Computed values

Crystal; Symmetry; System; Theory; Remark; Result
CuIn; P-3m1, no. 164; -; DFT-PBE; -; mean density of states in a window of roughly ±0.2 eV centred on EF 0.373 states/eV per atom
ThSbTe; P4/nmm, no. 129; (100) biaxial strain, ε = +2%; DFT (r2SCAN); doubtful; mean density of states in a window of roughly ±0.2 eV centred on EF 0.455 states/eV per atom
TaPtS2Se2; P-3m1, no. 164; (0001) biaxial strain, ε = +1%; DFT-PBE; -; mean density of states in a window of roughly ±0.2 eV centred on EF 0.347 states/eV per atom
HfMo2N3; P-3m1; on the lattice of HfTa2N3; DFT-PBEsol; -; mean density of states in a window of roughly ±0.2 eV centred on EF 0.563 states/eV per atom
cubic perovskite CaMoO3; -; at p = 12 GPa; DFT-PBE; -; mean density of states in a window of roughly ±0.2 eV centred on EF 0.339 states/eV per atom
rock-salt YS; Fm-3m; -; rSCAN; -; "mean density of states in a window of roughly ±0.2 eV centred on EF 0.444 states/eV per atom; Fermi-surface average of vF 8.953 10⁵ m/s"
ZrTi2Cd2Sn2; Fmmm, no. 69; -; LAK; -; mean density of states in a window of roughly ±0.2 eV centred on EF 0.680 states/eV per atom
PdNi; C2/m, no. 12; -; optB88-vdW; -; "mean density of states in a window of roughly ±0.2 eV centred on EF 1.523 states/eV per atom; spin polarization near EF -70.40 %; maximum atom-resolved spin moment 0.755 Bohr magnetons"
MoPtS3Se; Pm, no. 6; -; DFT-PBEsol; -; "mean density of states in a window of roughly ±0.2 eV centred on EF 0.288 states/eV per atom; maximum atom-resolved spin moment 0.000 Bohr magnetons"
ReRhPdSn; F-43m, no. 216; at p = 15 GPa; LAK; -; "mean density of states in a window of roughly ±0.2 eV centred on EF 0.986 states/eV per atom; Fermi-surface average of vF 2.792 10⁵ m/s"
CuGaSi; P4/nmm; -4.5% biaxial strain in the (001) plane, other dimensions held; DFT-PBE; -; "mean density of states in a window of roughly ±0.2 eV centred on EF 0.243 states/eV per atom; average in-plane stress (σxx + σyy)/2 (tensile > 0) -10.54 GPa"
NbHfS4; P2/m, no. 10; at p = 1 GPa; PBE+D3(BJ); -; mean density of states in a window of roughly ±0.2 eV centred on EF 0.369 states/eV per atom